Relaxed structures from a DFT study of these cases:
- solid Fe3(CO)9S2; molecular crystal
- gaseous Fe3(CO)9S2

They can include metastable forms, forms that only their symmetry keeps from distorting, and reference structures, such as a clean host or a free molecule. Many lattices were held, and may come from another functional.

The crystal (Fe3(CO)9S2), relaxed in rev-vdW-DF2 with the lattice free:
{"group": "P-1", "cell": {"a": 6.607, "b": 9.033, "c": 12.93, "alpha": 93.6, "beta": 94.72, "gamma": 111.16}, "sites": [["C", "2i", 0.0878, 0.2733, 0.3795], ["C", "2i", 0.1018, 0.8087, 0.1211], ["C", "2i", 0.1542, 0.1769, 0.7364], ["C", "2i", 0.1984, 0.7763, 0.3228], ["C", "2i", 0.2847, 0.0947, 0.4499], ["C", "2i", 0.2885, 0.6206, 0.824], ["C", "2i", 0.3633, 0.4307, 0.1203], ["C", "2i", 0.4109, 0.1735, 0.0336], ["C", "2i", 0.4924, 0.6194, 0.6207], ["Fe", "2i", 0.1276, 0.9114, 0.2441], ["Fe", "2i", 0.2861, 0.1988, 0.3386], ["Fe", "2i", 0.4254, 0.264, 0.1593], ["O", "2i", 0.0424, 0.6797, 0.5931], ["O", "2i", 0.0788, 0.746, 0.0374], ["O", "2i", 0.1026, 0.5461, 0.814], ["O", "2i", 0.2421, 0.688, 0.3729], ["O", "2i", 0.2847, 0.0313, 0.5254], ["O", "2i", 0.3301, 0.5391, 0.0907], ["O", "2i", 0.3383, 0.2393, 0.7284], ["O", "2i", 0.3516, 0.5005, 0.5889], ["O", "2i", 0.3938, 0.1118, 0.9501], ["S", "2i", 0.0808, 0.1244, 0.1844], ["S", "2i", 0.4769, 0.0775, 0.2528]]}

A free molecule (9 C, 3 Fe, 9 O and 2 S atoms), relaxed in rev-vdW-DF2:
23
pbc="F F F"
O 2.673 -0.629 3.265
O 3.314 2.375 0.156
O 0.031 2.745 3.167
O 0.182 -2.646 -3.355
O -2.468 0.725 -3.317
O 1.962 1.344 -3.279
O -0.54 -1.915 3.149
O -3.536 0.551 1.32
O -2.178 -2.91 -0.78
C 2.045 -0.068 2.472
C 2.441 1.75 0.592
C 0.462 1.983 2.41
C 0.064 -1.668 -2.748
C -1.526 0.381 -2.739
C 1.148 0.744 -2.713
C -0.68 -1.373 2.133
C -2.514 0.095 1.017
C -1.674 -1.982 -0.297
S -0.44 1.412 -0.264
S 1.166 -0.963 -0.15
Fe 1.101 0.803 1.226
Fe -0.08 -0.143 -1.822
Fe -0.952 -0.61 0.557

A free molecule (9 C, 3 Fe, 9 O and 2 S atoms), relaxed in rev-vdW-DF2:
23
pbc="F F F"
O 2.436 3.389 0.51
O -1.264 2.671 2.878
O 2.439 0.26 3.416
O -2.638 -0.159 -3.334
O -2.636 -3.315 -0.403
O -3.862 0.742 0.802
O 2.91 0.872 -2.225
O 2.912 -2.281 0.703
O 0.273 -2.518 -2.712
C 1.736 2.518 0.813
C -0.494 2.081 2.242
C 1.737 0.626 2.57
C -2.246 -0.321 -2.259
C -2.245 -2.23 -0.486
C -2.992 0.223 0.242
C 2.125 0.293 -1.6
C 2.127 -1.616 0.172
C 0.444 -1.734 -1.868
S -0.347 -0.825 1.217
S -0.349 1.274 -0.732
Fe 0.65 1.171 1.26
Fe -1.644 -0.543 -0.583
Fe 0.928 -0.577 -0.622
